Relaxed structures from a DFT study of C at the Σ13 (510)[001] symmetric tilt grain boundary in bcc W

They can include metastable forms and reference structures, such as a clean host or a free molecule. Learned potentials proposed many of the starting structures, and made any amorphous part.

A slab (CW126), relaxed in r2SCAN with the first 18 atoms held:
127
Lattice="4.7535 8.0794 0 -4.7535 8.0794 0 0 0 38.36" pbc="T T F"
W -2.377 4.613 16.933
W 0.791 4.613 16.933
W -0.793 12.692 16.933
W -2.377 7.829 17.267
W 0.791 7.829 17.267
W 3.96 7.829 17.267
W -0.793 2.79 18.548
W -2.377 10.868 18.548
W 0.791 10.869 18.548
W -0.793 6.005 18.559
W 2.375 6.005 18.559
W 0.791 14.084 18.559
W -2.377 7.837 19.839
W 0.791 7.836 19.839
W 3.96 7.837 19.839
W -2.377 4.613 20.189
W 0.791 4.613 20.189
W -0.793 12.692 20.189
W -3.962 8.315 6.5
W -0.793 8.31 6.498
W 2.376 8.312 6.499
W 0.789 3.405 7.111
W -0.798 11.505 7.113
W 2.384 11.497 7.112
W -2.377 6.567 7.539
W 0.791 6.568 7.539
W -0.793 14.646 7.539
W -0.794 1.57 8.141
W -2.376 9.65 8.14
W 0.791 9.651 8.137
W -0.793 4.654 8.766
W 2.375 4.654 8.766
W 0.792 12.733 8.765
W -3.962 7.749 9.424
W -0.793 7.749 9.424
W 2.375 7.749 9.424
W 0.791 2.788 10.077
W -0.793 10.868 10.077
W 2.376 10.868 10.077
W -2.377 5.89 10.658
W 0.791 5.89 10.658
W -0.793 13.969 10.657
W -2.377 9.009 11.259
W 0.791 9.01 11.259
W 3.96 9.009 11.259
W -0.793 4.033 11.901
W -2.378 12.112 11.901
W 0.791 12.113 11.901
W -3.962 7.146 12.51
W -0.793 7.146 12.509
W 2.376 7.146 12.51
W 0.791 2.179 13.172
W -0.793 10.259 13.172
W 2.376 10.259 13.172
W -2.378 5.271 13.764
W 0.791 5.271 13.764
W -0.793 13.351 13.764
W -2.378 8.412 14.335
W 0.791 8.412 14.335
W 3.96 8.412 14.335
W -0.793 3.419 15.049
W -2.378 11.498 15.049
W 0.791 11.498 15.049
W -0.793 6.503 15.552
W 2.376 6.503 15.553
W 0.791 14.582 15.552
W 0.791 1.624 16.31
W -0.793 9.703 16.31
W 2.376 9.703 16.31
W 0.791 1.626 20.813
W -0.793 9.704 20.809
W 2.375 9.704 20.809
W -0.793 6.516 21.56
W 2.376 6.516 21.56
W 0.791 14.595 21.561
W -0.793 3.425 22.067
W -2.377 11.505 22.067
W 0.791 11.504 22.067
W -2.378 8.418 22.771
W 0.791 8.42 22.776
W 3.961 8.418 22.771
W 0.792 5.279 23.345
W -2.377 5.279 23.353
W -0.793 13.358 23.352
W 0.791 2.188 23.964
W -0.792 10.268 23.956
W 2.375 10.268 23.956
W -3.962 7.154 24.613
W -0.794 7.157 24.61
W 2.377 7.157 24.61
W -0.795 4.04 25.208
W -2.376 12.119 25.208
W 0.791 12.119 25.209
W -2.382 9.021 25.838
W 0.792 9.028 25.847
W 3.965 9.021 25.838
W 0.792 5.905 26.44
W -2.38 5.911 26.464
W -0.791 13.99 26.464
W 0.792 2.795 27.092
W -0.794 10.88 27.084
W 2.377 10.88 27.084
W -3.962 7.761 27.722
W -0.815 7.782 27.698
W 2.398 7.782 27.698
W -0.796 4.655 28.294
W 2.379 4.655 28.294
W 0.791 12.739 28.309
W -0.782 1.54 28.934
W -2.388 9.62 28.934
W 0.792 9.632 28.963
W 0.791 6.515 29.432
W -2.368 6.537 29.618
W -0.802 14.616 29.618
W 0.792 3.445 30.248
W -0.833 11.51 30.183
W 2.416 11.511 30.183
W -3.962 8.486 30.841
W -0.74 8.389 30.86
W 2.323 8.389 30.86
W -0.686 5.451 31.305
W 2.27 5.451 31.305
W 0.79 13.156 31.334
C 0.792 6.959 31.61
W -0.852 2.118 31.879
W -2.318 10.197 31.879
W 0.792 10.49 31.896

A slab (CW126), relaxed in r2SCAN with the first 18 atoms held:
127
Lattice="4.7535 8.0794 0 -4.7535 8.0794 0 0 0 38.36" pbc="T T F"
W -2.377 4.613 16.933
W 0.791 4.613 16.933
W -0.793 12.692 16.933
W -2.377 7.829 17.267
W 0.791 7.829 17.267
W 3.96 7.829 17.267
W -0.793 2.79 18.548
W -2.377 10.868 18.548
W 0.791 10.869 18.548
W -0.793 6.005 18.559
W 2.375 6.005 18.559
W 0.791 14.084 18.559
W -2.377 7.837 19.839
W 0.791 7.836 19.839
W 3.96 7.837 19.839
W -2.377 4.613 20.189
W 0.791 4.613 20.189
W -0.793 12.692 20.189
C -2.378 10.025 6.133
W 2.376 8.264 6.472
W -3.887 8.474 6.462
W -0.868 8.474 6.462
W 0.904 3.267 7.023
W -0.906 11.346 7.023
W 2.376 11.657 7.093
W 0.782 6.552 7.52
W -0.783 14.632 7.52
W -2.378 6.582 7.562
W -0.811 1.568 8.119
W 0.809 9.647 8.119
W -2.378 9.609 8.315
W 2.376 4.655 8.746
W -0.788 4.656 8.757
W 0.786 12.735 8.757
W -3.995 7.736 9.419
W -0.761 7.736 9.419
W 2.376 7.742 9.405
W 0.774 2.797 10.079
W -0.776 10.876 10.079
W 2.376 10.88 10.061
W -2.378 5.888 10.655
W 0.796 5.888 10.655
W -0.798 13.968 10.655
W -2.378 9.001 11.285
W 0.8 9.009 11.256
W 3.952 9.009 11.256
W -0.797 4.034 11.902
W -2.378 12.111 11.899
W 0.795 12.114 11.902
W -3.966 7.144 12.506
W -0.789 7.144 12.506
W 2.376 7.143 12.502
W 0.79 2.178 13.171
W -0.792 10.258 13.171
W 2.376 10.258 13.168
W -2.378 5.273 13.76
W 0.792 5.269 13.766
W -0.794 13.348 13.766
W -2.378 8.411 14.342
W 0.79 8.411 14.335
W 3.961 8.411 14.334
W -2.378 11.497 15.048
W -0.793 3.418 15.05
W 0.791 11.497 15.05
W -0.792 6.503 15.551
W 2.376 6.504 15.551
W 0.79 14.582 15.552
W 0.79 1.624 16.31
W -0.792 9.703 16.31
W 2.376 9.703 16.31
W 0.791 1.625 20.81
W -0.793 9.705 20.812
W 2.376 9.704 20.81
W -0.793 6.515 21.559
W 2.375 6.515 21.56
W 0.792 14.595 21.561
W -0.793 3.424 22.067
W -2.378 11.504 22.066
W 0.791 11.505 22.065
W -2.377 8.417 22.772
W 0.791 8.418 22.773
W 3.96 8.417 22.772
W -2.378 5.278 23.351
W 0.792 5.278 23.351
W -0.793 13.358 23.35
W 0.79 2.188 23.958
W -0.793 10.267 23.961
W 2.377 10.267 23.959
W -3.962 7.155 24.612
W -0.793 7.154 24.605
W 2.375 7.155 24.61
W -0.793 4.038 25.207
W 2.375 4.04 25.206
W 0.792 12.118 25.204
W -2.377 9.019 25.84
W 0.79 9.02 25.842
W 3.961 9.019 25.841
W -2.38 5.905 26.46
W 0.793 5.904 26.459
W -0.793 13.989 26.463
W 0.796 2.792 27.083
W -0.792 10.886 27.089
W 2.373 10.875 27.084
W -3.963 7.763 27.708
W -0.797 7.773 27.688
W 2.377 7.766 27.703
W -0.792 4.653 28.299
W 2.382 4.668 28.302
W 0.786 12.746 28.296
W -0.796 1.537 28.941
W -2.358 9.617 28.93
W 0.777 9.621 28.934
W -2.37 6.537 29.583
W 0.772 6.543 29.565
W -0.791 14.598 29.616
W 0.826 3.411 30.171
W -0.789 11.523 30.248
W 2.35 11.507 30.183
W -3.95 8.424 30.813
W 2.362 8.408 30.811
W -0.795 8.451 30.84
W -0.727 5.04 31.338
W 2.183 5.409 31.276
W 0.923 13.467 31.261
W -0.811 2.243 31.854
W -2.382 10.172 31.86
W 0.81 10.164 31.86

A slab (W126), relaxed in r2SCAN with the first 18 atoms held:
126
Lattice="4.7535 8.0794 0 -4.7535 8.0794 0 0 0 38.36" pbc="T T F"
W -2.377 4.613 16.933
W 0.791 4.613 16.933
W -0.793 12.692 16.933
W -2.377 7.829 17.267
W 0.791 7.829 17.267
W 3.96 7.829 17.267
W -0.793 2.79 18.548
W -2.377 10.868 18.548
W 0.791 10.869 18.548
W -0.793 6.005 18.559
W 2.375 6.005 18.559
W 0.791 14.084 18.559
W -2.377 7.837 19.839
W 0.791 7.836 19.839
W 3.96 7.837 19.839
W -2.377 4.613 20.189
W 0.791 4.613 20.189
W -0.793 12.692 20.189
W -3.955 8.294 6.496
W 2.363 8.291 6.497
W -0.787 8.423 6.507
W -0.82 11.27 7.036
W 0.94 3.519 7.094
W 2.251 11.586 7.099
W -2.389 6.55 7.544
W 0.803 6.543 7.546
W -0.792 14.657 7.521
W -0.795 1.577 8.106
W -2.407 9.627 8.173
W 0.817 9.633 8.168
W -0.794 4.647 8.748
W 2.389 4.665 8.784
W 0.782 12.742 8.776
W -3.978 7.745 9.426
W -0.792 7.743 9.42
W 2.39 7.747 9.424
W 0.786 2.794 10.065
W -0.793 10.86 10.066
W 2.38 10.873 10.068
W -2.378 5.887 10.654
W 0.792 5.888 10.656
W -0.792 13.974 10.669
W -2.381 9.005 11.262
W 0.795 9.006 11.262
W 3.96 9.016 11.257
W -0.793 4.035 11.9
W -2.379 12.11 11.903
W 0.793 12.11 11.902
W -3.963 7.145 12.509
W -0.793 7.146 12.509
W 2.377 7.145 12.508
W 0.791 2.18 13.168
W -0.793 10.258 13.167
W 2.376 10.259 13.169
W -2.378 5.271 13.762
W 0.792 5.271 13.763
W -0.793 13.349 13.768
W -2.377 8.412 14.337
W 0.79 8.412 14.336
W 3.96 8.412 14.334
W -0.793 3.419 15.05
W -2.378 11.498 15.05
W 0.791 11.498 15.049
W -0.793 6.504 15.552
W 2.376 6.504 15.552
W 0.791 14.583 15.552
W 0.791 1.624 16.309
W -0.793 9.702 16.307
W 2.376 9.703 16.309
W 0.791 1.625 20.809
W -0.793 9.705 20.812
W 2.376 9.704 20.809
W -0.793 6.516 21.559
W 2.375 6.515 21.561
W 0.792 14.595 21.561
W -0.793 3.424 22.067
W -2.378 11.505 22.066
W 0.791 11.505 22.066
W -2.378 8.418 22.773
W 0.791 8.418 22.772
W 3.96 8.417 22.772
W -2.378 5.278 23.351
W 0.791 5.278 23.351
W -0.793 13.359 23.351
W 0.79 2.188 23.958
W -0.793 10.267 23.961
W 2.377 10.268 23.958
W -3.962 7.155 24.611
W -0.793 7.154 24.605
W 2.375 7.155 24.612
W -0.793 4.038 25.207
W 2.375 4.039 25.205
W 0.792 12.119 25.205
W -2.377 9.02 25.841
W 0.79 9.02 25.841
W 3.96 9.019 25.841
W -2.379 5.905 26.459
W 0.794 5.905 26.459
W -0.793 13.989 26.463
W 0.795 2.794 27.084
W -0.793 10.887 27.089
W 2.372 10.873 27.083
W -3.963 7.765 27.705
W -0.792 7.773 27.688
W 2.376 7.764 27.706
W -0.793 4.653 28.299
W 2.382 4.668 28.298
W 0.785 12.747 28.3
W -0.792 1.537 28.941
W -2.361 9.62 28.933
W 0.773 9.619 28.932
W -2.361 6.541 29.571
W 0.779 6.539 29.576
W -0.794 14.597 29.617
W 0.821 3.422 30.178
W -0.795 11.523 30.249
W 2.344 11.496 30.174
W -3.949 8.413 30.811
W 2.363 8.418 30.811
W -0.793 8.453 30.84
W -0.814 5.032 31.341
W 2.218 5.398 31.267
W 0.969 13.483 31.272
W -0.787 2.246 31.855
W -2.392 10.166 31.86
W 0.801 10.169 31.86

A slab (W126), relaxed in r2SCAN with the first 18 atoms held:
126
Lattice="4.7535 8.0794 0 -4.7535 8.0794 0 0 0 38.36" pbc="T T F"
W -2.377 4.613 16.933
W 0.791 4.613 16.933
W -0.793 12.692 16.933
W -2.377 7.829 17.267
W 0.791 7.829 17.267
W 3.96 7.829 17.267
W -0.793 2.79 18.548
W -2.377 10.868 18.548
W 0.791 10.869 18.548
W -0.793 6.005 18.559
W 2.375 6.005 18.559
W 0.791 14.084 18.559
W -2.377 7.837 19.839
W 0.791 7.836 19.839
W 3.96 7.837 19.839
W -2.377 4.613 20.189
W 0.791 4.613 20.189
W -0.793 12.692 20.189
W -3.962 8.315 6.5
W -0.793 8.31 6.499
W 2.376 8.311 6.499
W 0.789 3.404 7.11
W -0.799 11.504 7.113
W 2.383 11.498 7.112
W -2.377 6.567 7.539
W 0.791 6.568 7.539
W -0.793 14.646 7.54
W -0.794 1.569 8.141
W -2.376 9.649 8.14
W 0.791 9.651 8.137
W -0.793 4.654 8.766
W 2.375 4.653 8.766
W 0.791 12.732 8.766
W -3.962 7.749 9.424
W -0.793 7.749 9.424
W 2.375 7.749 9.424
W 0.791 2.787 10.077
W -0.793 10.867 10.077
W 2.376 10.867 10.077
W -2.377 5.889 10.658
W 0.791 5.89 10.658
W -0.793 13.969 10.657
W -2.377 9.009 11.259
W 0.791 9.009 11.259
W 3.96 9.009 11.259
W -0.793 4.032 11.901
W -2.378 12.112 11.901
W 0.791 12.112 11.901
W -3.962 7.145 12.51
W -0.793 7.145 12.509
W 2.376 7.145 12.51
W 0.791 2.179 13.172
W -0.793 10.259 13.172
W 2.376 10.259 13.172
W -2.378 5.271 13.764
W 0.791 5.271 13.764
W -0.793 13.35 13.764
W -2.378 8.412 14.335
W 0.791 8.412 14.335
W 3.96 8.412 14.335
W -0.793 3.418 15.049
W -2.378 11.498 15.049
W 0.791 11.498 15.049
W -0.793 6.503 15.552
W 2.376 6.503 15.553
W 0.791 14.582 15.552
W 0.791 1.624 16.31
W -0.793 9.703 16.31
W 2.376 9.703 16.31
W 0.791 1.625 20.812
W -0.793 9.704 20.81
W 2.376 9.704 20.81
W -0.794 6.516 21.561
W 2.376 6.516 21.561
W 0.791 14.595 21.559
W -0.793 3.425 22.066
W -2.378 11.505 22.066
W 0.791 11.504 22.067
W -2.378 8.418 22.773
W 0.791 8.417 22.772
W 3.961 8.418 22.773
W -2.378 5.279 23.351
W 0.791 5.279 23.351
W -0.793 13.358 23.351
W 0.791 2.188 23.962
W -0.792 10.268 23.959
W 2.375 10.268 23.959
W -3.962 7.154 24.605
W -0.794 7.156 24.612
W 2.376 7.156 24.612
W -0.794 4.04 25.205
W 2.376 4.04 25.205
W 0.791 12.118 25.208
W -2.379 9.02 25.842
W 0.791 9.02 25.841
W 3.961 9.02 25.842
W -2.375 5.905 26.46
W 0.791 5.91 26.464
W -0.795 13.984 26.46
W 0.791 2.808 27.09
W -0.797 10.873 27.084
W 2.38 10.873 27.084
W -3.962 7.774 27.688
W -0.793 7.765 27.706
W 2.375 7.765 27.706
W -0.787 4.668 28.3
W 2.37 4.668 28.3
W 0.791 12.732 28.299
W -0.776 1.54 28.933
W -2.395 9.619 28.933
W 0.791 9.616 28.941
W -2.392 6.541 29.574
W 0.791 6.518 29.618
W -0.779 14.62 29.573
W 0.791 3.444 30.249
W -0.824 11.499 30.176
W 2.407 11.499 30.176
W -0.807 8.416 30.811
W 2.39 8.416 30.811
W -3.962 8.452 30.842
W -0.962 5.402 31.27
W 2.546 5.402 31.27
W 0.79 13.11 31.34
W -0.804 2.089 31.861
W -2.366 10.168 31.861
W 0.792 10.327 31.854
